Computed values

Calculations on a neutral zirconium monovacancy in Fe$_3$Zr$_2$Ge [P6$_3$/mmc] (36-atom cell) with PBEsol+DMFT yield a largest lasting moment of a d shell in the paramagnet of 1.257 μB and a largest instantaneous moment of a d shell of 2.126 μB. With r2SCAN+D3(BJ), we obtain for bismuth-site cadmium (3-fold site) in laitakarite (Bi$_4$Se$_3$) [R$\bar{3}$m] (1 in 16) a substitution energy of 1.04 eV. Calculations on RuMoV$_2$CN [C2] with RPA@r2SCAN yield an energy of mixing from Mo3RuCN and V3RuCN in the Imm2 structure of -11.61 meV/atom. With DFT (r2SCAN), we obtain for SnGe$_2$C$_3$Si$_2$ [P1] a bulk modulus of 144 GPa. With DFT-PBEsol, we obtain for Sn substituting for Al in Mo3Al2C [P4132] (1 in 16) a substitution energy of 1.16 eV. Calculations on BiPdMg$_2$ [P4/mmm] with DFT (LDA) yield a density of states within about 0.2 eV of the Fermi level of 0.395 states/eV per atom. Calculations on InScO [R$\bar{3}$m] with MACE-MPA-0 (machine-learned potential) (remark: without LO-TO splitting) yield a highest zone-center phonon of 425 cm⁻¹. With DFT-PBEsol, we obtain for the (100) surface of LaCuAuGe2 [I-4m2] (8.5 Å film) a surface energy of 1.31 J/m².